First-principles data

According to r²SCAN+rVV10, NiIn (P6_3/mmc, #194) has an electronic density of states near the Fermi level (within about 0.4 eV) of 0.536 states/eV per atom.
At the LDA level, TaN2F4 (P-1) (-3% uniaxial strain along [001]) shows an electronic density of states near the Fermi level (within about 0.2 eV) of 0.662 states/eV per atom.